Simulation summary

rev-vdW-DF2 predicts that WOCl4/NiAl(110), clean surface (coverage 1.08 per nm², intact) (remark: partly dissociated, with a bond stretched by over 18%) has a shortest bond from adsorbate W to surface Ni of 2.48 Å.